RPBE predicts that Sn in the Mo Σ17 (530)[001] symmetric tilt GB (bcc) (solute coverage of one atom per 0.87 nm²) (remark: the same calculation in r2SCAN missed its lab check) has an E$_{seg}$ at the most favorable segregation site, relative to a substitutional site in bulk Mo (negative if bound) of -0.78 eV.